r²SCAN run on Zr2NiP [P21/m], (012) surface finished: E_ads of COOH (r2SCAN) = -2.50 eV, E_ads of HCOO (r2SCAN) = -3.22 eV, E_ads(COOH) − E_ads(HCOO) (r2SCAN) = 0.715 eV
r²SCAN run on Fe₃Sc₂Si(0001) [P6₃/mmc, no. 194] finished: E_ads of COOH (r2SCAN) = -2.81 eV, E_ads of HCOO (r2SCAN) = -3.67 eV, E_ads(COOH) − E_ads(HCOO) (r2SCAN) = 0.864 eV
r²SCAN run on Hf₂Mn₃Ni(112̄3) [R3̄m, no. 166] finished: E_ads of COOH (r2SCAN) = -2.72 eV, E_ads of HCOO (r2SCAN) = -4.00 eV, E_ads(COOH) − E_ads(HCOO) (r2SCAN) = 1.281 eV
r²SCAN run on Fe4CoSiB2 [I4/mcm], (001) surface finished: E_ads of COOH (r2SCAN) = -1.38 eV, E_ads of HCOO (r2SCAN) = -2.11 eV, E_ads(COOH) − E_ads(HCOO) (r2SCAN) = 0.724 eV
r²SCAN run on LaMg₂Ni₉(022̄1) [R3̄m, no. 166] finished: E_ads of COOH (r2SCAN) = -2.65 eV, E_ads of HCOO (r2SCAN) = -3.14 eV, E_ads(COOH) − E_ads(HCOO) (r2SCAN) = 0.494 eV
r²SCAN run on Au7Sn2 [R-3m], (0001) surface finished: E_ads of COOH (r2SCAN) = -1.09 eV, E_ads of HCOO (r2SCAN) = -1.52 eV, E_ads(COOH) − E_ads(HCOO) (r2SCAN) = 0.438 eV
r²SCAN run on Au₃KSn₃(121) [Pmmn, no. 59] finished: E_ads of COOH (r2SCAN) = -0.84 eV, E_ads of HCOO (r2SCAN) = -1.77 eV, E_ads(COOH) − E_ads(HCOO) (r2SCAN) = 0.927 eV
r²SCAN run on Fe₇Ta₆ mu phase(0001) finished: E_ads of COOH (r2SCAN) = -3.15 eV, E_ads of HCOO (r2SCAN) = -4.15 eV, E_ads(COOH) − E_ads(HCOO) (r2SCAN) = 1.006 eV
r²SCAN run on Cr₂Se₄Ti(201̄) [C2/m, no. 12] finished: E_ads of COOH (r2SCAN) = -0.31 eV, E_ads of HCOO (r2SCAN) = -1.94 eV, E_ads(COOH) − E_ads(HCOO) (r2SCAN) = 1.634 eV
r²SCAN run on Fe₇Ga₃(112̄0) [R3̄m, no. 166], slab: large finished: E_ads of COOH (r2SCAN) = -1.58 eV, E_ads of HCOO (r2SCAN) = -2.04 eV, E_ads(COOH) − E_ads(HCOO) (r2SCAN) = 0.466 eV
r²SCAN run on Fe₆GeV(001) [P4/mmm, no. 123] finished: E_ads of COOH (r2SCAN) = -1.67 eV, E_ads of HCOO (r2SCAN) = -2.77 eV, E_ads(COOH) − E_ads(HCOO) (r2SCAN) = 1.101 eV
r²SCAN run on ErFe₄Ge₂(001) [Pnnm, no. 58], slab: large finished: E_ads of COOH (r2SCAN) = -2.28 eV, E_ads of HCOO (r2SCAN) = -3.05 eV, E_ads(COOH) − E_ads(HCOO) (r2SCAN) = 0.767 eV
r²SCAN run on Co₆FeGe₃(001) [P2₁/m, no. 11] finished: E_ads of COOH (r2SCAN) = -1.06 eV, E_ads of HCOO (r2SCAN) = -1.85 eV, E_ads(COOH) − E_ads(HCOO) (r2SCAN) = 0.791 eV